DFT-PBEsol predicts that LiNbO3 in P21/c (+2% uniaxial strain along [010]) has a cell parameter a of 6.120 Å, a b-axis length of 8.351 Å, a c lattice constant of 9.374 Å, a mass density of 4.099 g/cc, a mean distance to the closest neighbouring atom of 1.906 Å and a distance from lithium to the closest atom in its first coordination shell of 1.907 Å. In the lab, unstrained LiNbO3 (trigonal 3m, R3c) shows a density of 4.64 g/cm³ (single crystal).